{"compound": "tetragonal MgO₆Sc₂Zr", "space_group": "P4/mmm", "method": "SevenNet-0+D3(BJ) (machine-learned potential)", "formation energy [eV per atom]": -2.62}
{"compound": "WSeTe", "space_group": "P-3m1", "system": "P-3m1 order with 25% unlike pairs", "method": "revTPSS", "remark": "doubtful: it includes the strain energy of another functional's geometry", "formation energy [eV per atom]": -0.30}